VCuAl2 [P4/mmm], (001) surface / r2SCAN+rVV10 / surface energy: 1.9 J/m²
SnBi [I-4m2], (310) surface / RPBE / surface energy: 0.2 J/m²
tetragonal spinel LiZnNbO4, (001) surface / r²SCAN / surface energy: 1.0 J/m²
Sr2Hf3O8 [C2/m], (31-1) surface / r2SCAN+rVV10 / surface energy: 1.1 J/m²
CoCuSb2 [P-3m1], (02-21) surface / r²SCAN / surface energy: 0.9 J/m²
Fe8Al [R-3], (01-12) surface / r²SCAN / surface energy: 2.5 J/m²
Mg2RhCu3 [R-3m], (11-26) surface / r²SCAN / surface energy: 1.5 J/m²
VGe2 [P6222], (11-20) surface / r²SCAN / surface energy: 1.3 J/m²